## amorphous In-Ga oxide (In:Ga = 2:1), O atom (bonded to 1 In and 2 Ga; 3.31 Å from the defect) at an O vacancy (charge +2; the missing O was bonded to 2 In and 2 Ga; nearest metals Ga at 2.2 Å, In at 2.6 Å, In at 2.7 Å, Ga at 2.7 Å and Ga at 3.4 Å)
LAK on r²SCAN geometries results
remark: such values missed their lab check; a learned potential made the glass
¹⁷O QCC (C_Q): 3.88 MHz

## tetragonal (P42/nmc) ZrO2 with Tm on 18.8% of the cation sites and compensating vacancies on 4.69% of the O sites, stress-free, one quasi-random Zr26Tm6O61 cell
DFT-HSE06 results
remark: not checked against measurements; the tetragonal cell is distorted, and is tetragonal only on average; nearer to cubic than to tetragonal
shortest lattice parameter of the pseudocubic cell: 5.135 Å
intermediate axis length of the pseudocubic unit cell: 5.135 Å
longest pseudocubic lattice constant: 5.141 Å

## reaction MoOCl$_{3}$* + H* → MoOCl$_{2}$* + HCl* on the Mo(110) surface
rev-vdW-DF2 results
remark: this method puts whole depositions too far uphill
reaction energy with each species adsorbed separately: 2.13 eV

## zinc-blende GaAs in F-43m, P migration by the vacancy mechanism, path: the lowest for long-range travel, on As's site, paired with a vacancy of As, charge -1
DFT-HSE06 results
migration energy barrier: 2.39 eV